Li2AgAl (F-43m)
functional: HSE
remark: not checked against measurements
ballistic conductance per area (across the (001) plane): 0.852 ×10¹⁵ S/m²
ballistic conductance per area (across the (110) plane): 0.830 ×10¹⁵ S/m²
ballistic conductance per area (across the (111) plane): 0.859 ×10¹⁵ S/m²
ballistic conductance per area (mean over all planes): 0.847 ×10¹⁵ S/m²

famatinite-type Cu3SbSe4, geometry optimized at the r²SCAN level
functional: r2SCAN + SOC
ballistic conductance per area (across the (001) plane): 0.108 ×10¹⁵ S/m²
ballistic conductance per area (across the (100) plane): 0.141 ×10¹⁵ S/m²
ballistic conductance per area (across the (110) plane): 0.146 ×10¹⁵ S/m²
ballistic conductance per area (across the (101) plane): 0.137 ×10¹⁵ S/m²
ballistic conductance per area (across the (111) plane): 0.142 ×10¹⁵ S/m²

As3 La4 (I-43d, #220), geometry optimized at the r²SCAN level
functional: LAK
remark: without dispersion, so weakly bound layers or chains may lie too far apart
ballistic conductance per area (across the (001) plane): 0.331 ×10¹⁵ S/m²
ballistic conductance per area (across the (110) plane): 0.323 ×10¹⁵ S/m²
ballistic conductance per area (across the (111) plane): 0.325 ×10¹⁵ S/m²

Ca1 Ge1 Ni1 (P4/nmm, #129), geometry optimized at the r²SCAN level
functional: LAK
ballistic conductance per area (across the (001) plane): 0.339 ×10¹⁵ S/m²
ballistic conductance per area (across the (100) plane): 0.727 ×10¹⁵ S/m²
ballistic conductance per area (across the (110) plane): 0.731 ×10¹⁵ S/m²
ballistic conductance per area (across the (101) plane): 0.652 ×10¹⁵ S/m²
ballistic conductance per area (across the (111) plane): 0.683 ×10¹⁵ S/m²

Cs2 Cu5 Se4 (Cmcm, #63), structure optimized with r2SCAN, axes chosen so that b > c > a
functional: GGA-PBEsol
ballistic conductance per area (across the (001) plane): 0.0649 ×10¹⁵ S/m²
ballistic conductance per area (across the (100) plane): 0.272 ×10¹⁵ S/m²
ballistic conductance per area (across the (010) plane): 0.0342 ×10¹⁵ S/m²
ballistic conductance per area (across the (110) plane): 0.267 ×10¹⁵ S/m²
ballistic conductance per area (across the (101) plane): 0.263 ×10¹⁵ S/m²
ballistic conductance per area (across the (011) plane): 0.0587 ×10¹⁵ S/m²

Heusler ScCu2In (Fm-3m), r2SCAN structure
functional: GGA-PBEsol
ballistic conductance per area (across the (001) plane): 0.542 ×10¹⁵ S/m²
ballistic conductance per area (across the (110) plane): 0.552 ×10¹⁵ S/m²
ballistic conductance per area (across the (111) plane): 0.590 ×10¹⁵ S/m²

CuAu3 (Pm-3m)
functional: TASK
remark: not checked against measurements
ballistic conductance per area (across the (001) plane): 0.744 ×10¹⁵ S/m²
ballistic conductance per area (across the (110) plane): 0.785 ×10¹⁵ S/m²
ballistic conductance per area (across the (111) plane): 0.766 ×10¹⁵ S/m²
ballistic conductance per area (mean over all planes): 0.765 ×10¹⁵ S/m²

Ba1 Zn5 (Cmcm, #63), r²SCAN geometry, cell setting with c < b < a
functional: GGA-PBEsol
ballistic conductance per area (across the (111) plane): 0.420 ×10¹⁵ S/m²

CaPdCd (Pnma), r2SCAN structure, axes b < a < c
functional: HSE
ballistic conductance per area (across the (001) plane): 0.492 ×10¹⁵ S/m²
ballistic conductance per area (across the (100) plane): 0.462 ×10¹⁵ S/m²
ballistic conductance per area (across the (010) plane): 0.489 ×10¹⁵ S/m²
ballistic conductance per area (across the (110) plane): 0.523 ×10¹⁵ S/m²
ballistic conductance per area (across the (101) plane): 0.468 ×10¹⁵ S/m²
ballistic conductance per area (across the (011) plane): 0.512 ×10¹⁵ S/m²

high-temperature LaIr2Si2, geometry optimized at the r²SCAN level
functional: HSE
ballistic conductance per area (across the (001) plane): 0.223 ×10¹⁵ S/m²
ballistic conductance per area (across the (100) plane): 0.568 ×10¹⁵ S/m²
ballistic conductance per area (across the (110) plane): 0.561 ×10¹⁵ S/m²
ballistic conductance per area (across the (101) plane): 0.546 ×10¹⁵ S/m²
ballistic conductance per area (across the (111) plane): 0.548 ×10¹⁵ S/m²

Ge1 Ni1 Pd1 (P4/nmm, #129), geometry optimized at the r²SCAN level
functional: HSE
ballistic conductance per area (across the (001) plane): 0.259 ×10¹⁵ S/m²
ballistic conductance per area (across the (100) plane): 0.307 ×10¹⁵ S/m²
ballistic conductance per area (across the (110) plane): 0.300 ×10¹⁵ S/m²
ballistic conductance per area (across the (101) plane): 0.297 ×10¹⁵ S/m²
ballistic conductance per area (across the (111) plane): 0.289 ×10¹⁵ S/m²

As1 C1 V3 (Cmcm, #63), structure optimized with r2SCAN, axes chosen so that b > c > a
functional: GGA-PBEsol
ballistic conductance per area (across the (001) plane): 0.629 ×10¹⁵ S/m²
ballistic conductance per area (across the (100) plane): 0.650 ×10¹⁵ S/m²
ballistic conductance per area (across the (010) plane): 0.475 ×10¹⁵ S/m²
ballistic conductance per area (across the (110) plane): 0.637 ×10¹⁵ S/m²
ballistic conductance per area (across the (101) plane): 0.677 ×10¹⁵ S/m²
ballistic conductance per area (across the (011) plane): 0.615 ×10¹⁵ S/m²